Task: estimate the PBEsol result for Pb2In3GaO8 (space group R-3m, rhombohedral).
Answer: formation energy -1.53 eV atom⁻¹

Q: What does PBEsol give for BaSrBi4O12 (space group C2/m)?
A: The formation energy is -1.46 eV atom⁻¹.

Q: What does TM give for UAsS (space group P4/nmm, tetragonal) (remark: doubtful: it includes the strain energy of another functional's geometry)?
A: The formation energy is -1.22 eV atom⁻¹.

Task: estimate the HSE06 result for CoAgAl (space group I4mm) (remark: doubtful: it includes the strain energy of another functional's geometry).
Answer: formation energy 0.11 eV atom⁻¹